First-principles data

Within hybrid DFT (HSE06), ScSeI in #59 is found to have a calculated band gap of 2.16 eV.

rubidium hydroxide in #36 was studied in hybrid DFT (HSE06), where its calculated band gap equals 5.44 eV.

Within hybrid DFT (HSE06), germanous oxide in #29 is found to have a calculated band gap of 2.87 eV.

Within vdW-DF3-opt2, ordered Sn0.5Ge0.5S in #11 is found to have a calculated band gap of 0.76 eV.

Within hybrid DFT (HSE06), Ba3AgTaO6 in #167 is found to have a calculated band gap of 4.20 eV.

Within r2SCAN+rVV10, sodium zirconium oxide in #12 is found to have a calculated band gap of 5.01 eV.

uranyl dibromide in #62 was studied in hybrid DFT (HSE06), where its calculated band gap equals 2.64 eV.

Within G0W0 with spin-orbit coupling, potassium molybdate(VI) in #12 is found to have a calculated band gap of 7.41 eV.

LaPoI in #14 was studied in hybrid DFT (HSE06), where its calculated band gap equals 2.17 eV.

Within HSE06+D3, Zn2ZrON2 in #160 is found to have a calculated band gap of 2.87 eV.

Within DFT (r2SCAN), caesium auride in #225 is found to have a calculated band gap of 2.35 eV. As measured, CsAu (CsCl type, Pm-3m) has an optical gap of 2.6 eV (298 K).

Within hybrid DFT (HSE06), LaGaBr4Cl2 in #3 is found to have a calculated band gap of 4.62 eV.

thallium(I) hexafluoroantimonate in #148 was studied in hybrid DFT (HSE06), where its calculated band gap equals 5.46 eV.

Within r2SCAN+rVV10, ordered AgBr0.5Cl0.5 in #166 is found to have a calculated band gap of 1.26 eV.

Cs2LiTbCl6 in #225 was studied in hybrid DFT (HSE06) (remark: 4f levels left out), where its calculated band gap equals 6.37 eV.

CsCuO in Cmcm was studied in hybrid DFT (HSE06), where its calculated band gap equals 2.20 eV.